First-principles data

| Crystal | Symmetry | Functional | Arithmetic mean of the Voigt and Reuss shear moduli [GPa] | Hill-averaged Young's modulus [GPa] | Poisson's ratio (Voigt–Reuss–Hill average) | Polycrystalline longitudinal sound velocity [km s⁻¹] | Transverse sound velocity vt of the polycrystalline aggregate [km s⁻¹] | Debye temperature from elastic wave velocities [K] |
|---|---|---|---|---|---|---|---|---|
| MgSn4Se5 | No. 12 | PBEsol | 27.92 | 71.58 | 0.282 | 3.965 | 2.185 | 246.7 |